| Compound | Space group | System | Method | Remark | Result | measured |
|---|---|---|---|---|---|---|
| zinc-blende GaP | - | - | GGA-PBE | - | crystallographic density D$_x$ 4.002 g/cm^3; ⟨d$_{NN}$⟩ 2.385 angstrom; lattice parameter a 5.508 angstrom; average distance from the P site to its 4 nearest neighbors 2.385 angstrom | density 4130 kg/m³ (cubic -43m), a = 5.45 Å (zincblende, table headed low temperature) |
| Cd$_4$HgS$_5$ | I$\bar{4}$m2, no. 119 | - | TPSS | - | formation energy -0.5 eV atom⁻¹ | - |
| HfTa$_4$C$_5$ | R$\bar{3}$m, no. 166 | (0001) biaxial strain, ε = -0.5% | GGA-PBEsol | - | lattice parameter a 3.146 angstrom; unit cell dimension c 38.83 angstrom; crystallographic density D$_x$ 14.40 g/cm^3; ⟨d$_{NN}$⟩ 2.223 angstrom; shortest center-to-vertex distance in the C coordination polyhedron 2.213 angstrom; maximum distance from C to its first-shell neighbors 2.273 angstrom | - |
| Nb$_4$As$_3$P | C2, no. 5 | (010) biaxial strain, ε = +0.8% | GGA-PBEsol | - | energy difference ΔE with respect to the unstrained lattice 2.221 meV/atom; mean in-plane stress (negative in compression) 2.767 GPa | - |
| CsLiMnO$_3$ | Cmcm, no. 63 | - | r²SCAN | - | theoretical E$_g$ sampled on the k-grid (possibly larger than the full-zone gap, set to 0 when less than 0.1 eV) 1.29 eV | - |
| HfVS$_4$ | P2$_1$/m, no. 11 | - | GGA-PBEsol | - | minimum optical phonon frequency ω$_{min}$ at the Γ point (imaginary modes negative) 51.89 cm^-1 | - |
| ZnPb$_2$O$_3$ | - | 2D form | HSE | - | electron affinity (EA) 1.7 eV | - |
| PbIrPAs | P3m1 | - | PET-OMAD-S (machine-learned potential) | doubtful: it relaxed to a cell whose proportions differ from the given one's by over 8% | formation energy 0.1 eV atom⁻¹ | - |